Cl_ad on Rh(111) was studied in detailed balance with unit sticking on optB88-vdW//rev-vdW-DF2 (remark: the same calculation in rev-vdW-DF2 missed its lab check on binding energies), where its log10 of the desorption rate constant in s⁻¹ at 200 °C equals -22.5, its log10 of the desorption rate constant in s⁻¹ at 300 °C equals -16.1 and its log10 of the desorption rate constant in s⁻¹ at 400 °C equals -11.6. Within rev-vdW-DF2, the band of the antisymmetric Si-H stretch of SiH3 bonded to Si (4 modes per cell) at the reacting site after the step Si2H6(g) → SiH3* + SiH3* (at the two atoms of one dimer (bare Si and bare Si)) on otherwise H-covered Si(001)-2×1 (2.4 nm² cell) (remark: the product may have lower forms) is found to have a mean length of the bonds involved in the stretch of 1.497 Å.